First-principles data

Q: What does MS-PBEl give for the (0001) face of Pd3In (P6_3/mmc) (t_film = 6.8 Å) (remark: doubtful: it includes the strain energy of another functional's geometry)?
A: The surface energy is 1.25 J/m2.

Task: estimate the hybrid DFT (HSE06) result for the (010) surface of Fe2P2O7 (P21/c) (4.9 Å film).
Answer: surface energy 0.63 J/m2

Task: estimate the PET-OMat-S (machine-learned potential) result for the (110) face of TiFe2Rh (F-43m) (t_film = 8.3 Å).
Answer: surface energy 2.08 J/m2

Q: What does r2SCAN+rVV10 give for the (001) face of wolframite-type magnesium molybdate (t_film = 9.8 Å)?
A: The surface energy is 1.17 J/m2.